{"formula": "CsKNaF₃", "sg": "P2₁/m, no. 11", "xc": "r²SCAN + spin-orbit coupling", "hole-band spin splitting [meV]": 0.00, "valence-band spin-splitting coefficient α [eV Å]": 0.00, "SOC-induced conduction-band spin splitting [meV]": 0.00, "SOC-induced spin-splitting parameter α (conduction band) [eV Å]": 0.00}
{"formula": "Hf2V3Ga4", "sg": "P21/c", "xc": "DFT (r2SCAN)", "total ms (with SOC) [μB per formula unit]": 0.94}
{"formula": "Os₂O₅", "sg": "C2/c, no. 15", "xc": "DFT (r2SCAN)", "cohesive energy with SOC [eV per atom]": 5.35}
{"formula": "Ti₂Ta₄Nb", "sg": "P1̄, no. 2", "xc": "DFT (r2SCAN)", "DOS(EF) [per eV per atom]": 1.29}
{"formula": "SrHf₄N₆", "sg": "Cmcm, no. 63", "xc": "DFT (r2SCAN)", "electron DOS mass mde [m0]": 0.77, "NC (300 K) [cm⁻³]": 1.7e+19, "gap to the next-higher conduction band [eV]": 0.00, "effective mass (holes) [m0]": 1.4, "m*_DOS,h [m0]": 2.4, "Nv at 300 K [cm⁻³]": 9.1e+19}
{"formula": "Sr₃LaSb₃", "sg": "Cc, no. 9", "xc": "r²SCAN+rVV10", "energy above the hull (EAH) [meV per atom]": 0.0, "cohesive energy of the solid [eV per atom]": 4.00, "mass per unit volume [g/cm^3]": 5.27, "DFT+SOC formation energy [eV per atom]": -1.366}
{"formula": "orthorhombic gallium sesquiselenide", "xc": "r²SCAN+rVV10 shifted to the HSE06 gap", "computed absorption onset energy minus bandgap [eV]": 0.46, "energy at which direct absorption first reaches 10 per micrometre [eV]": 3.43, "direct contribution to the absorption coefficient at 589 nm [per μm]": 1.1, "η_max of an ideal 0.5 μm thick solar cell (direct transitions only) [%]": 18.7}
{"formula": "Sr₂LaInTe₄", "sg": "P2/m, no. 10", "xc": "r²SCAN+rVV10", "modulus of rigidity (G) [GPa]": 20.3, "Young's modulus [GPa]": 51.4, "Poisson's ratio": 0.26, "mass per unit volume [g/cm^3]": 5.34, "B [GPa]": 36.3, "universal elastic anisotropy (AU)": 2.1}